According to RPBE on rescaled r²SCAN geometries, (111) cleavage with Pt replacing Cu atoms at the fracture plane in copper (Fm-3m) (4.52 Pt per nm² or 1 per 4 primitive cells of the plane, neutral cell, cut between atomic planes 2.06 Å apart) (remark: not checked against measurements) has a change in rigid work of separation per Pt atom relative to the pure crystal of -0.03 eV, a σ_max of the rigid traction–separation curve (estimated at the r²SCAN peak position) of 18.1 GPa and a relative shift of the maximum traction from the pure-crystal value, estimated at the opening of maximum traction in r2SCAN of 4.5 %.